Calculated properties

With transition-state theory on optB88-vdW//r2SCAN+rVV10 (no better than guessing on published processes), we obtain for the initial uptake of tetrakis(dimethylamido)titanium after the inhibitor bis(dimethylamino)dimethylsilane (100 Pa; a layer with a one-molecule gap in each cell wherever it stays) on bare Ru(0001) versus amorphous Si3N4 with 4.3 NH2 and 4.3 NH per nm² (at 10 Pa precursor) (remark: r2SCAN+rVV10 missed its lab check on sticking probabilities; first steps on ideal surfaces, not a film's selectivity; one patch of a glass that a learned potential made; the slab has a lower form; this approach missed its lab check on selectivity; uptake on Ru(0001) may be too high) a base-10 logarithm of the uptake rate on Ru(0001) relative to Si3N4 at 150 °C of -1.1, a base-10 logarithm of the uptake rate on Ru(0001) relative to Si3N4 at 250 °C of -1.4 and a base-10 logarithm of the uptake rate on Ru(0001) relative to Si3N4 at 350 °C of -1.6.